Calculated properties

TlAgMnSnI₆ (R3) by DFT-LDA => largest spin moment on one atom 4.420 μB
ReF₆ (R3̄) by r2SCAN+D3(BJ) => largest spin moment on one atom 0.530 μB
TiMnFe2Ir2Al2 (P-4m2), P-4m2 order with 67% unlike pairs by r²SCAN => largest spin moment on one atom 3.380 μB
RbGdS₂ (P6₃/mmc) by GGA-PBEsol => largest spin moment on one atom 6.776 μB
Sr₃LaRuZnO₈ (Amm2), (100) in-plane biaxial strain of +0.8% by GGA-PBEsol => largest spin moment on one atom 1.404 μB, energy relative to the unstrained cell 1.010 meV/atom, mean in-plane stress, positive in tension 1.647 GPa
MoClI₃ (P6₃mc) by r²SCAN => largest spin moment on one atom 1.618 μB
C₁₄H₂₄N₂NiO₁₅P₄ (C2/c), (001) in-plane biaxial strain of -2% by r²SCAN => largest spin moment on one atom 1.687 μB
FeTeMoO6 (P21212) by r2SCANh (remark: not the ground state) => largest spin moment on one atom 3.687 μB
Ag₂MoBr₆ (R3̄) by HSE => largest spin moment on one atom 1.860 μB
C₂₀H₁₄MnS₁₀ (P1̄) by CAM-B3LYP => largest spin moment on one atom 3.850 μB
UNI (P4/nmm) by vdW-DF2 => largest spin moment on one atom 1.988 μB
Sr₂CoN₂O₈ (C2/m) by LDA+U => largest spin moment on one atom 2.592 μB
Na₃Mn₂BiO₆ (C2/m), 5 GPa by PBEsol+U => largest spin moment on one atom 3.663 μB
BaSrLaRuO₆ (F4̄3m) by GGA-PBEsol (remark: not the ground state) => largest spin moment on one atom 1.942 μB
AgCu₂MnSe₄ (Fmm2) by HSE => largest spin moment on one atom 4.073 μB
PuH₃ (P6₃/mmc) by HSE => largest spin moment on one atom 4.059 μB
LiFeI₄ (P2/m), spins antiparallel between neighbouring (010) planes by vdW-DF-cx => largest spin moment on one atom 3.420 μB
CrSCl (P3m1), 2 GPa by HLE17 => largest spin moment on one atom 3.352 μB
Eu₄Sn₃S₂Te₅ (Cm) by GGA-PBEsol => largest spin moment on one atom 6.607 μB
CsCuIrCl6 (P312) by GGA-PBEsol => largest spin moment on one atom 0.416 μB
BaFeSeO₆ (C2), ↑↓↑↓ spin order by LDA+U => largest spin moment on one atom 3.275 μB
Pb2MnO3 (P-3m1) by PBEsol+SOC => largest spin moment on one atom 3.687 μB, largest orbital moment on one atom, in size 0.010 μB
LiPrS₂ (R3̄m) by HSE => largest spin moment on one atom 1.888 μB
Na2AuCoO4 (Pm), at 8 GPa by DD-r2SCANH => largest spin moment on one atom 1.790 μB
SrCaIrGaO₆ (Cm) by HSE => largest spin moment on one atom 1.231 μB
InZnVF₆ (P312), ferromagnetic order by r²SCAN => largest spin moment on one atom 1.909 μB
MoAgCl₆ (R3̄), uniaxially strained by +2% along [11̄00] by HISS => largest spin moment on one atom 0.805 μB
KGdTe4 (P4/nbm) by PBEsol+SOC => largest spin moment on one atom 6.708 μB, largest orbital moment on one atom, in size 0.124 μB
NbCr2Rh3 (Pmma) by GGA-PBE => largest spin moment on one atom 2.170 μB
LiLa₂FeO₆ (R3̄) by PBEsol+SOC (remark: not the ground state) => largest spin moment on one atom 2.279 μB, largest orbital moment on one atom, in size 0.001 μB
NaHoO₂ (R3̄m) by r²SCAN => largest spin moment on one atom 3.934 μB
Ca₂AlCrF₁₀ (P1̄) by AM05 => largest spin moment on one atom 2.728 μB